Simulation summary

compound  case  functional  remark  result
monoclinic Ga₂O₃  Zn-S pair (Zn(Ga)–S(O)), charge +1, on the O site with 3 Ga at 1.84 to 1.94 Å and the Ga site with 6 O at 1.94 to 2.07 Å, atom: S with 1 O at 1.71 Å, 2 Ga at 2.24 to 2.38 Å and 1 Zn at 2.65 Å, part of the defect  HSE06 ΔSCF on r2SCAN geometries  such values missed their lab check, which had only other elements  core-level S 2p binding-energy shift (relative to S on O's site at charge 0) 2.70 eV
zinc-blende ZnS  substitutional Sn impurity at the Zn site, charge +2, atom: S with 1 Sn at 2.42 Å and 3 Zn at 2.44 Å, 2.4 Å from the defect  HSE06 ΔSCF on r2SCAN geometries  such values missed their lab check, which had only other elements  core-level S 2p binding-energy shift (relative to the perfect crystal) 1.51 eV